- monoclinic ZrO2 (space group P2_1/c), sulfur-for-oxygen substitution (S_O), charge -1, spin 1/2, on the O site with 3 Zr at a mean 2.09 Å, about C1 symmetry, nucleus: Zr with 7 O at 2.07 to 2.28 Å, 3.17 Å from the atom with the most spin: HSE (remark: not checked against measurements) quadrupole coupling eQVzz/h of ⁹¹Zr -9.53 MHz, field-gradient asymmetry η 0.57
- HfZrO4 (space group Pc), Ta on Hf's site next to a vacancy of O, polar orthorhombic phase, Hf and Zr in alternate (001) planes, charge -2, spin 1/2, on the O site with 1 Hf and 2 Zr at a mean 2.11 Å, about C1 symmetry, nucleus: Zr with 6 O at 2.03 to 2.31 Å, 3.06 Å from the atom with the most spin: DD-PBE0 on HSE06 geometries (remark: not checked against measurements) quadrupole coupling eQVzz/h of ⁹¹Zr 22.5 MHz